Within r2SCAN meta-GGA, LaYSc2O6 [R32, #155] (at p = 8 GPa) is found to have a theoretical minimum vertical band gap of 4.564 eV.
Within CHGNet 0.3.0 (machine-learned potential), Cu2O [Pn-3m, #224] (+1.6% (001) biaxial strain) (remark: without LO-TO splitting) is found to have a highest optical phonon frequency at Γ of 533 cm-1. When unstrained Cu2O (Pn-3m) is measured, the highest zone-centre phonon is 79 meV, or 637 cm⁻¹ (Γ4- (Γ15-) mode).